DFT results

[r2SCAN] cubic Fe2AlGe [Fm-3m, #225], Cr_Fe defect, 1/16 substitution (remark: doubtful: the cells may be in different spin or electronic states, so their differences needn't come from the stated change): density of electronic states g(E) within roughly 0.4 eV on either side of the Fermi level = 0.688 states/eV per atom, spin polarization near the Fermi level = -3.28 %, net μ_spin per cell = 3.205 μ_B, largest atomic spin magnetic moment = 3.192 μ_B
[r2SCAN] rhombohedral BaOsF6(11-20) surface [R-3, #148], 3.7 Å thick: mean NN distance = 2.033 angstrom, film thickness (nucleus to nucleus) = 2.660 angstrom, smallest interatomic separation = 1.907 angstrom
[r2SCAN] tetragonal Fe2CoSnN [P4/mmm, #123], neutral v_Fe defect, cell size N_atoms = 30: density of electronic states g(E) within roughly 0.4 eV on either side of the Fermi level = 0.621 states/eV per atom, spin polarization near the Fermi level = -31.84 %, net μ_spin per cell = 28.32 μ_B, largest atomic spin magnetic moment = 2.370 μ_B
[PBEsol] Ti2WGa2 [P4/mbm]: density of electronic states g(E) within roughly 0.4 eV on either side of the Fermi level = 0.651 states/eV per atom
[PET-OMat-S (machine-learned potential)] trigonal Nb6C5N(10-10) surface [P-31m, #162], 9.2 Å thick: surface energy γ = 3.03 J m-2
[SevenNet-0 (machine-learned potential)] tetragonal AgCu5Zn4 [P4/mmm, #123]: mean atomic volume = 13.4 A^3/atom
[PET-OMat-S (machine-learned potential)] tetragonal MgSc4Al5(110) surface [P4/mmm, #123], 6.7 Å thick: surface energy γ = 1.09 J m-2
[PBEsol] tetragonal Sc3PdGaSn [I4/mmm, #139]: formation enthalpy = -0.71 eV per atom
[r2SCAN] Mg2InN, thin film exposing the (11-20) face, thickness ≈ 8 Å, indices referred to the ordered cell, Tl substituted for the outermost In: calculated E_gap = 0.00 eV
[PET-OMat-S (machine-learned potential)] monoclinic Ba3Sr2CaPd3Ag3 [C2, #5]: incompressibility = 29 GPa
[PBEsol] PtSnNb2S8, 2D sheet: E_vac − EF = 5.81 eV
[r2SCAN] RuPt2Al4 [R-3m], (0001) surface, 13.7 Å film: mean NN distance = 2.546 angstrom, film thickness (nucleus to nucleus) = 11.93 angstrom, smallest interatomic separation = 2.510 angstrom
[vdW-DF2] monoclinic Hg3S2Se(010) surface [Cc, #9], 6.3 Å thick (remark: doubtful: it includes the strain energy of another functional's geometry): surface energy γ = 0.37 J m-2
[r2SCAN] tetragonal ordered AgGa0.5Al0.5Se2 [I-4, #82]: unit-cell parameter a = 6.006 angstrom, unit-cell edge length c = 10.97 angstrom
[r2SCAN] Sc2InAl3N6 [P-3m1], Si substituting for Al (site 2 of 2), 1 in 12: unit-cell parameter a = 3.037 angstrom, unit-cell edge length c = 14.96 angstrom, avg. dopant–NN distance (6 neighbors) = 2.006 angstrom, ΔV_atom/V_atom = -0.615 %
[r2SCAN] tetragonal Y5Ir4In [P4/mmm, #123]: unit-cell parameter a = 3.355 angstrom, unit-cell edge length c = 18.91 angstrom, calculated density = 10.36 g/cc, mean NN distance = 2.985 angstrom, smallest interatomic separation = 2.926 angstrom